First-principles data

- elemental bismuth [Pmma, #51], started as P2/m: GGA-PBE (remark: doubtful: it includes the strain energy of another functional's geometry) energy relative to the Pmma structure -0.030 meV/atom
- LaHfNO₂ [I2₁2₁2₁, #24]: GGA-PBEsol energy relative to the Pmma structure -125.8 meV/atom
- rock-salt SiC [Fm-3m]: non-SCC DFTB (tight binding) energy relative to the Pmma structure 498.9 meV/atom
- wurtzite SiGe [P6₃mc, #186]: PET-OMAD-S (machine-learned potential) energy relative to the Pmma structure 5.89 meV/atom